{"formula": "amorphous In-Ga-Zn oxide (In:Ga:Zn = 2:1:2)", "case": "O atom (of a hydroxyl; neighbours Zn at 1.92 Å (which has 4 O), In at 2.46 Å (4 O), In at 2.59 Å (6 O); H at 0.992 Å; 0.99 Å from the defect) at interstitial H (charge -1; as a hydroxyl; nearest metals Zn at 2.5 Å, In at 2.8 Å, In at 3.0 Å, In at 3.1 Å and Zn at 3.2 Å)", "xc": "HSE06 ΔSCF on r²SCAN geometries", "remark": "a learned potential made the glass; metals trap two of the electrons, and in HSE06 such forms are almost never as stable as charge +1; without the cell's charged background, about 0.2 eV higher per unit of positive charge", "O 1s core-level binding energy shift relative to the O average in the defect-free film [eV]": 0.35}
{"formula": "a-In–Ga–Zn–O with cation ratio In:Ga:Zn = 2:1:1", "case": "O atom (neighbours In at 2.00 Å (which has 4 O), In at 2.08 Å (6 O), In at 2.14 Å (4 O); 3.24 Å from the defect) at an O vacancy holding one H (charge -1; as H on metal; the missing O was bonded to 3 In and 1 Zn; nearest metals Zn at 1.7 Å, In at 1.9 Å, In at 2.0 Å, In at 2.4 Å and Ga at 3.7 Å)", "xc": "LAK ΔSCF on r²SCAN geometries", "remark": "not checked against measurements; a learned potential made the glass; it may ionize in a larger cell; metals trap two of the electrons, and in HSE06 such forms are almost never as stable as charge +1; without the cell's charged background, about 0.2 eV higher per unit of positive charge", "O 1s core-level binding energy shift relative to the O average in the defect-free film [eV]": -1.02}
{"formula": "Si₀.₅Ge₀.₅(100) with every Si–Ge dimer saturated by OH (on Si) and H (on Ge), adjacent dimers in a row oppositely oriented", "case": "O atom (bonded to Ru, and to Si of the surface; one of 2 alike) of intact adsorbed RuO4, coverage 0.82 per nm²", "xc": "HSE06 ΔSCF on r²SCAN+rVV10 geometries", "remark": "not checked against measurements; one random arrangement of the alloy; at best metastable, as a reacted form is lower; a bond of the surface opens; less sure, as electrons probably drifted into a level that the hole pulls down", "O 1s XPS chemical shift referenced to the O atom bonded to Ru in the free RuO₄ molecule [eV]": -4.39}
{"formula": "bare Cu(100) slab", "case": "O atom (bonded to C; one of 4 alike) of intact adsorbed Mo(CO)6, coverage 0.99 per nm²", "xc": "RPBE ΔSCF on r²SCAN+rVV10 geometries", "remark": "not checked against measurements; at best metastable, as a reacted form is lower", "core-level shift (CLS) of O 1s, after addition of the surface's pre-adsorption work function, with respect to O bound to C in the free hexacarbonylmolybdenum(0) molecule [eV]": -2.53}
{"formula": "1L WSe₂ covered by amorphous Al₂O₃", "case": "O atom (bonded to 2 H at 1.00 to 1.01 Å and 1 Al at 1.99 Å; 2.3 Å from the defect's centre; 1.0 Å into the amorphous Al2O3 from the interface) at an O dangling bond (backed by one Al) (charge -1; 1.4 Å into the amorphous Al2O3 from the interface) in a stack", "xc": "PBEsol ΔSCF on HSE06+D3(BJ) geometries", "remark": "atoms' shifts narrowly missed their lab check; one small model of the interface; includes a wider rearrangement of the stack; a bond of the stack has broken", "O 1s BE shift (reference: mean peak position inside the amorphous Al₂O₃, defect absent) [eV]": 0.43, "initial-state O 1s CLS vs. the mean line of the defect-free a-Al₂O₃ interior [eV]": 0.32, "core-hole screening part of the oxygen 1s XPS peak shift from the mean position inside the defect-free amorphous Al₂O₃ layer [eV]": 0.11}
{"formula": "bare monoclinic-phase ZrO₂ (1̄11) substrate", "case": "O atom (bonded to C and Si, and to Zr of the surface) of intact adsorbed SiMe3(OMe), coverage 0.75 per nm²", "xc": "HSE06 ΔSCF on r²SCAN+rVV10 geometries", "remark": "not checked against measurements; at best metastable, as a reacted form is lower", "core-level O 1s binding-energy shift (relative to O bonded to C and Si in gaseous SiMe3(OMe)) [eV]": 0.55}
{"formula": "rhombohedral perovskite LaAlO₃", "case": "copper dopant on an aluminum site, charge -2, atom: O with 1 Al at 1.80 Å, 1 Cu at 2.08 Å and 4 La at 2.40 to 2.88 Å, 2.1 Å from the defect", "xc": "PBEsol ΔSCF on r²SCAN geometries", "remark": "such values missed their lab check", "O 1s core-level shift relative to the perfect crystal [eV]": -0.77}
{"formula": "hydroxyl-covered (0001) face of alpha-Al₂O₃ bearing 15.3 bridged OH groups per square nanometre", "case": "O atom (in a molecule with no bond to the surface; bonded to C; accepting 2 H bonds from O) of intact adsorbed tBuCOOH, coverage 0.73 per nm²", "xc": "HSE06 ΔSCF on r²SCAN+rVV10 geometries", "remark": "not checked against measurements", "core-level O 1s binding-energy shift (relative to O bonded to C in gaseous tBuCOOH) [eV]": -1.49}
{"formula": "gallium zinc oxide (amorphous, 5 Ga per 1 Zn)", "case": "O atom (neighbours Ga at 1.83 Å (which has 4 O), Ga at 1.86 Å (4 O), Ga at 1.99 Å (5 O); 2.38 Å from the defect) at an O vacancy holding one H (charge +1; as H on metal; the missing O was bonded to 3 Ga; nearest metals Ga at 1.7 Å, Ga at 2.3 Å, Ga at 2.5 Å, Ga at 2.9 Å and Ga at 3.3 Å)", "xc": "LAK ΔSCF on r²SCAN geometries", "remark": "not checked against measurements; a learned potential made the glass; without the cell's charged background, about 0.2 eV higher per unit of positive charge", "O 1s core-level binding energy shift relative to the O average in the defect-free film [eV]": 0.30}
{"formula": "amorphous SiO2 with 2.1 OSiMe3 and 2.1 OH per nm²", "case": "O atom (in O3; bonded to O, and to Si of the surface) of reacted O3 (turned into CH3O3 (with CH3 from the slab, on Si)), coverage 0.69 per nm²", "xc": "r²SCAN ΔSCF on r²SCAN+rVV10 geometries", "remark": "not checked against measurements; one small patch, and a learned potential made the glass; the surface is metastable, as it has a lower form; other products may be lower", "ΔBE(O 1s) vs. O bonded to O in O₃(g) [eV]": -4.24, "O 1s initial-state shift vs O bound to O in gaseous O₃ [eV]": -2.41, "final-state contribution to the O 1s core-level shift relative to O bonded to O in gas-phase O₃ [eV]": -1.83}
{"formula": "tetragonal ZrSiO₄", "sg": "I4₁/amd, no. 141", "case": "yttrium dopant on a zirconium site, charge -1, atom: O with 1 Si at 1.61 Å, 1 Zr at 2.19 Å and 1 Y at 2.23 Å, 2.2 Å from the defect", "xc": "HSE06 ΔSCF on r²SCAN geometries", "remark": "such values missed their lab check", "O 1s core-level shift relative to the perfect crystal [eV]": -0.61}
{"formula": "amorphous InGaZnO4 of low density (5.24 g/cm³)", "case": "O atom (of a hydroxyl; neighbours Ga at 1.88 Å (which has 4 O), In at 2.18 Å (6 O); H at 0.969 Å; 0.97 Å from the defect) at interstitial H (charge +1; as a hydroxyl; nearest metals Ga at 2.4 Å, In at 2.6 Å, Zn at 2.7 Å, Ga at 2.9 Å and Zn at 3.4 Å)", "xc": "HSE06 ΔSCF on r²SCAN geometries", "remark": "a learned potential made the glass; without the cell's charged background, about 0.2 eV higher per unit of positive charge", "O 1s core-level binding energy shift relative to the O average in the defect-free film [eV]": 2.20}
{"formula": "amorphous HfO2 on amorphous In3GaZn2O8", "case": "O atom (bonded to 3 Hf at 2.04 to 2.16 Å; 6.0 Å into the amorphous HfO2 from the interface) in a stack", "xc": "r²SCAN ΔSCF on HSE06 geometries", "remark": "atoms' shifts narrowly missed their lab check; one small model of the interface", "O 1s chemical shift from the average binding energy in the bulk-like region of the amorphous HfO₂ [eV]": -0.37}
{"formula": "hydroxylated hexagonal La₂O₃(0001) (10.0 OH/nm²)", "case": "surface O atom (bonded to 2 La, and to Ta of the adsorbate; level with the adsorbate-free surface's top heavy atom) beside the adsorbed product of the step O-H* + O-Ta(NMe2)4* → (O)2Ta(NMe2)3* + HNMe2 (earlier: Ta(NMe2)5 binds at O-H and loses NMe2 as HNMe2), coverage 0.83 per nm²", "xc": "PBEsol ΔSCF on r²SCAN+rVV10 geometries", "remark": "its lab check passed, but had no case like this; one of several forms of this termination; the surface is metastable, as it has a lower form; the substrate's O line converged slowly; the product may have lower forms; a little less sure, as it converged slowly", "O 1s binding energy shift relative to the substrate peak [eV]": 0.53}
{"formula": "ZrO2/SiO2 on Si(001)", "case": "O atom (bonded to 2 Si at 1.62 to 1.69 Å with an angle of 140°; 3.4 Å from the defect's centre; 1.0 Å into the amorphous SiO2 from the Si/SiO2 interface at the channel's upper face) at a Si dangling bond (backed by three Si) (charge -1; 0.2 Å into the Si from the Si/SiO2 interface at the channel's upper face) in a stack", "xc": "r²SCAN ΔSCF on HSE06 geometries", "remark": "atoms' shifts narrowly missed their lab check; one small model of the interface", "O 1s binding energy shift with respect to the average peak position within the amorphous SiO₂ on top of the channel without the defect [eV]": -1.17}
{"formula": "amorphous ZrO2 on amorphous Al2O3", "case": "O atom (bonded to 4 Zr at 2.11 to 2.36 Å; 2.2 Å from the defect's centre; 5.9 Å into the amorphous ZrO2 from the interface) at an O vacancy (charge +1; spin moment 1 μB; 5.6 Å into the amorphous ZrO2 from the interface) in a stack", "xc": "HSE06 ΔSCF", "remark": "atoms' shifts narrowly missed their lab check; one small model of the interface; the mean of any spin-split line; includes a wider rearrangement of the stack", "O 1s core-level shift (CLS) referenced to the same atom in the defect-free cell [eV]": 0.10}
{"formula": "a-Al₂O₃-coated a-InGaZn₄O₇", "case": "O atom (bonded to 1 H at 0.96 Å, 2 Zn at 1.96 to 2.07 Å and 1 In at 2.21 Å; bonded to the added H; 2.9 Å into the amorphous InGaZn4O7 from the interface) at Mg on Zn's site with added H (charge +1; 2.2 Å into the amorphous InGaZn4O7 from the interface) in a stack", "xc": "r²SCAN ΔSCF on HSE06 geometries", "remark": "atoms' shifts narrowly missed their lab check; one small model of the interface", "O 1s BE shift (reference: mean peak position inside the amorphous InGaZn₄O₇, defect absent) [eV]": 1.84}
{"formula": "a-In–Ga–Zn–O with cation ratio In:Ga:Zn = 2:3:1", "case": "O atom (neighbours Ga at 1.95 Å (which has 5 O), In at 2.09 Å (4 O), In at 2.32 Å (5 O), In at 2.39 Å (6 O); 2.66 Å from the defect) at an O vacancy holding one H (charge +1; as H on metal; the missing O was bonded to 2 In and 2 Ga; nearest metals Ga at 1.9 Å, Ga at 2.2 Å, In at 2.4 Å, In at 2.4 Å and Zn at 3.5 Å)", "xc": "r²SCAN ΔSCF", "remark": "not checked against measurements; a learned potential made the glass; without the cell's charged background, about 0.2 eV higher per unit of positive charge", "O 1s core-level binding energy shift relative to the O average in the defect-free film [eV]": 0.04}
{"formula": "HfO₂ on (001)-oriented Si", "case": "O atom (bonded to 3 Hf at 1.98 to 2.27 Å; 3.7 Å from the defect's centre; 2.1 Å into the amorphous HfO2 from the interface) at an O vacancy (charge +2; 2.7 Å into the amorphous HfO2 from the interface) in a stack", "xc": "r²SCAN ΔSCF on HSE06 geometries", "remark": "atoms' shifts narrowly missed their lab check; one small model of the interface; includes a wider rearrangement of the stack; atoms move off their sites", "O 1s BE shift (reference: mean peak position inside the amorphous HfO₂, defect absent) [eV]": 0.33}
{"formula": "interface model of orthorhombic Hf₀.₅Zr₀.₅O₂(100) on a-SiO₂", "case": "O atom (bonded to 1 Si at 1.61 Å and 1 Zr at 2.04 Å with an angle of 104°; 4.4 Å from the defect's centre; 0.3 Å into the amorphous SiO2 from the interface) at an O vacancy with 2 Al in place of Zr and Hf beside it (charge -2; 0.8 Å into the orthorhombic Hf0.5Zr0.5O2 from the interface) in a stack", "xc": "r²SCAN ΔSCF on HSE06 geometries", "remark": "atoms' shifts narrowly missed their lab check; one small model of the interface; the alloy is an ordered stand-in; includes a wider rearrangement of the stack; atoms move off their sites; includes this model's interface dipole", "O 1s XPS shift relative to the mean line of pristine orthorhombic Hf₀.₅Zr₀.₅O₂ [eV]": -0.57}
{"formula": "Al₂O₃ on (001)-oriented Si", "case": "O atom (bonded to 3 Al at 1.76 to 1.99 Å; 2.4 Å from the defect's centre; 5.1 Å into the amorphous Al2O3 from the interface) at an O vacancy (charge 0; 6.7 Å into the amorphous Al2O3 from the interface) in a stack", "xc": "HSE06 ΔSCF", "remark": "atoms' shifts narrowly missed their lab check; one small model of the interface; includes a wider rearrangement of the stack", "O 1s BE shift (reference: mean peak position inside the amorphous Al₂O₃, defect absent) [eV]": -0.51}
{"formula": "indium zinc oxide (amorphous, 1 In per 1 Zn)", "case": "O atom (neighbours Zn at 1.94 Å (which has 4 O), Zn at 2.08 Å (4 O), Zn at 2.09 Å (4 O), In at 2.18 Å (5 O); 2.6 Å from the defect) at interstitial H (charge -1; as H on metal; nearest metals Zn at 1.7 Å, Zn at 1.8 Å, Zn at 2.8 Å, Zn at 3.1 Å and In at 3.5 Å)", "xc": "LAK ΔSCF on r²SCAN geometries", "remark": "not checked against measurements; a learned potential made the glass; usually not the lowest form at this charge; without the cell's charged background, about 0.2 eV higher per unit of positive charge", "O 1s core-level binding energy shift relative to the O average in the defect-free film [eV]": -0.60}
{"formula": "monoclinic HfO₂(001) film on an amorphous SiO₂ substrate", "case": "O atom (bonded to 2 Hf at 1.92 to 1.95 Å with an angle of 131°; 5.0 Å from the defect's centre; 0.2 Å into the monoclinic HfO2 from the interface) at interstitial H (charge -1; 1.5 Å into the amorphous SiO2 from the interface) in a stack", "xc": "r²SCAN ΔSCF on HSE06 geometries", "remark": "atoms' shifts narrowly missed their lab check; one small model of the interface; atoms move off their sites", "O 1s core-level shift (CLS) referenced to the same atom in the defect-free cell [eV]": -1.81}
{"formula": "a-In–Ga–Zn–O with cation ratio In:Ga:Zn = 1:2:1", "case": "O atom (neighbours Ga at 1.89 Å (which has 4 O), Ga at 1.94 Å (5 O), Ga at 1.95 Å (4 O); 3.29 Å from the defect) at an O vacancy (charge +2; the missing O was bonded to 1 In and 2 Ga; nearest metals Ga at 2.1 Å, Ga at 2.3 Å, In at 3.2 Å, In at 3.4 Å and Ga at 3.5 Å)", "xc": "r²SCAN ΔSCF", "remark": "not checked against measurements; a learned potential made the glass; the structure isn't a minimum in HSE06; includes a lasting rearrangement of the glass; without the cell's charged background, about 0.2 eV higher per unit of positive charge", "O 1s core-level binding energy shift relative to the O average in the defect-free film [eV]": 0.85}
{"formula": "c-In₂O₃", "case": "gallium dopant on an indium site adjacent to a molybdenum dopant on an indium site, charge +3, on the In site with 6 O at 2.13 to 2.23 Å, atom: O with 1 Mo at 1.81 Å and 2 In at 2.30 to 2.39 Å, 1.8 Å from the defect", "xc": "r²SCAN ΔSCF", "remark": "such values missed their lab check", "O 1s core-level shift relative to the perfect crystal [eV]": 1.79, "O 1s BE shift due to initial-state effects, relative to the perfect lattice [eV]": 2.16, "final-state term of the O 1s CLS (referenced to the defect-free bulk) [eV]": -0.37}
{"formula": "amorphous Al2O3 on β-Ga2O3(-201)", "case": "O atom (bonded to 3 Al at 1.76 to 2.04 Å; 1.7 Å from the defect's centre; 3.5 Å into the amorphous Al2O3 from the interface) at an O vacancy (charge +2; 1.9 Å into the amorphous Al2O3 from the interface) in a stack", "xc": "PBEsol ΔSCF on HSE06 geometries", "remark": "atoms' shifts narrowly missed their lab check; one small model of the interface; the glass has partly ordered", "O 1s core-level shift (CLS) referenced to the same atom in the defect-free cell [eV]": 1.60, "ΔEB^initial(O 1s) vs. the same atom without the defect [eV]": 1.67, "final-state contribution to the O 1s core-level shift relative to the same atom without the defect [eV]": -0.07}
{"formula": "monoclinic HfO₂", "sg": "P2₁/c, no. 14", "case": "scandium dopant on a hafnium site adjacent to a zirconium dopant on a hafnium site, charge -1, atom: O with 1 Zr at 2.02 Å, 1 Sc at 2.07 Å and 1 Hf at 2.10 Å, 2.0 Å from the defect", "xc": "r²SCAN ΔSCF", "remark": "such values missed their lab check", "oxygen 1s core-electron binding energy minus its value at the same site in the defect-free lattice [eV]": -0.55, "O 1s BE shift referenced to the mean over O sites in the pristine host [eV]": -0.79, "O 1s initial-state CLS vs. the equivalent site in defect-free bulk [eV]": -0.44, "final-state relaxation contribution to the O 1s BE shift from the perfect-lattice value at the same site [eV]": -0.11}
{"formula": "amorphous In-Ga oxide (In:Ga = 1:5)", "case": "O atom (neighbours Ga at 1.88 Å (which has 5 O), Ga at 1.88 Å (4 O), Ga at 2.06 Å (5 O)), defect-free, quenched sample 5", "xc": "LAK ΔSCF on r²SCAN geometries", "remark": "not checked against measurements; a learned potential made the glass", "O 1s core-level binding energy shift relative to the O average in the defect-free film [eV]": -0.26}
{"formula": "a-In–Ga–Zn–O with cation ratio In:Ga:Zn = 3:1:1", "case": "O atom (of a hydroxyl; neighbours Zn at 2.09 Å (which has 4 O), In at 2.19 Å (6 O), In at 2.36 Å (6 O); H at 0.987 Å; 0.99 Å from the defect) at interstitial H (charge -1; as a hydroxyl; nearest metals Zn at 2.5 Å, Ga at 2.7 Å, In at 2.7 Å, Zn at 2.7 Å and In at 2.9 Å)", "xc": "LAK ΔSCF on r²SCAN geometries", "remark": "a learned potential made the glass; it may ionize in a larger cell; metals trap two of the electrons, and in HSE06 such forms are almost never as stable as charge +1; without the cell's charged background, about 0.2 eV higher per unit of positive charge", "O 1s core-level binding energy shift relative to the O average in the defect-free film [eV]": 0.47}
{"formula": "GeO2 on Ge(001) (model 2)", "case": "O atom (bonded to 2 Ge at 1.75 Å with an angle of 123°; 3.7 Å from the defect's centre; 1.8 Å into the amorphous GeO2 from the interface) at a Ge dangling bond (backed by three Ge) (charge 0; spin moment 1 μB; at the interface) in a stack", "xc": "HSE06 ΔSCF", "remark": "atoms' shifts narrowly missed their lab check; one small model of the interface; the mean of any spin-split line", "O 1s BE shift (reference: mean peak position inside the amorphous GeO₂, defect absent) [eV]": -0.67}
{"formula": "indium zinc oxide (amorphous, 1 In per 3 Zn)", "case": "O atom (of a hydroxyl; neighbours Zn at 2.07 Å (which has 4 O), In at 2.22 Å (6 O), In at 2.35 Å (6 O); H at 0.974 Å; 0.97 Å from the defect) at interstitial H (charge +1; as a hydroxyl; nearest metals Zn at 2.4 Å, In at 2.5 Å, Zn at 2.5 Å, In at 2.6 Å and Zn at 3.0 Å)", "xc": "r²SCAN ΔSCF", "remark": "a learned potential made the glass; without the cell's charged background, about 0.2 eV higher per unit of positive charge", "O 1s core-level binding energy shift relative to the O average in the defect-free film [eV]": 2.03}
{"formula": "a-In–Ga–Zn–O with cation ratio In:Ga:Zn = 2:1:3", "case": "O atom (neighbours Zn at 1.94 Å (which has 5 O), Zn at 1.94 Å (4 O), In at 2.15 Å (6 O), In at 2.28 Å (5 O)), defect-free, quenched sample 4", "xc": "LAK ΔSCF on r²SCAN geometries", "remark": "not checked against measurements; a learned potential made the glass", "O 1s core-level binding energy shift relative to the O average in the defect-free film [eV]": -0.02}